Simulation summary

With optB88-vdW//rev-vdW-DF2, we obtain for the reaction CHC(O)CHCC(C)CC* + O* → CCC(C)CCHC(C)O* + OH* on Ru(10-11) (remark: not checked against measurements) a reaction energy (each species adsorbed separately) of 0.43 eV. With r2SCAN+rVV10, we obtain for the reaction O-InMe2* + O3 → O-InMe(CH2-OOOH)* (oxidant's insertion; following O-H* + InMe3 → O-InMe2* + CH4; the grafted In is bonded to one O and one OH of the surface) on α-cristobalite SiO2(101) with 4.9 single Si-OH groups per nm² (A = 1.63 nm² per surface cell) (remark: not checked against measurements) a reaction energy (from the separated reactants to the product) of -2.03 eV and a reaction energy (from the separated reactants to the product, at the best site found) of -2.36 eV. With optB88-vdW//rev-vdW-DF2, we obtain for the surface reaction Ni(CH2CHCH2)2* + H* → Ni(CH2CHCH2)* + CH3CHCH2* on the Si-terminated NiSi2(111) surface (remark: this method puts whole depositions too far uphill) a reaction energy (each species adsorbed separately) of -0.62 eV. Calculations on the reaction MoO2Cl2 → MoO2Cl* + Cl* at a full inhibitor layer of acetylacetone (enol) (bound by Hacac + OH* → C5H7O2* + H2O; 3.3 per nm²) on amorphous HfO2 with 6.7 OH per 100 Å² of surface (A = 1.19 nm² per cell) with rev-vdW-DF2//r2SCAN+rVV10 (remark: not checked against measurements; a surface atom is drawn up, over an unknown barrier; one patch of a glass that a learned potential made) yield a reaction energy (from the separated reactants to the adsorbed products) of -0.12 eV. With r2SCAN+rVV10//rev-vdW-DF2, we obtain for the reaction CHCHCHC* → CHCHC* + CH* on Ni/Si-terminated NiSi(010) (axes b < a < c) (remark: not checked against measurements; the surface itself rearranges) a reaction energy (each species adsorbed separately) of -0.04 eV. With r2SCAN+rVV10, we obtain for the reaction Si-N + H2 → Si-H + H-N of one molecule with one Si-N bond in amorphous SiBCN with 8% H (modelled as Si28B24N54C8H10) (at one 1.97 Å bond picked for a low transition state, with the attacked Si bonded to 4 N, and the leaving N to 1 B and 3 Si at angles of 82°, 106° and 126° to the bond) (remark: this method missed its lab check on reaction energies; the glass is a bond-switching model; this glass's gap and easiest reactions may be those of defects) a reaction energy (from the free gas and the empty glass, negative if favourable) of -0.05 eV. With rev-vdW-DF2//r2SCAN+rVV10, we obtain for the reaction MoF6 → MoF5* + F* (dissociative adsorption) on Ir(111) surface, no adsorbates or surface termination groups (A = 1.02 nm² per surface cell) (remark: not checked against measurements; other bonds change too) a reaction energy (from the separated reactants to the product) of -0.15 eV. Calculations on the reaction HMe-amd* → Me-amd* + H* on Al/Co-terminated CoAl(110) (HMe-amd: N,N'-dimethylacetamidine, Me-amd: N,N'-dimethylacetamidinate) with r2SCAN+rVV10//rev-vdW-DF2 (remark: not checked against measurements; the slab's lower magnetic state isn't used) yield a reaction energy (each species adsorbed separately) of -0.63 eV.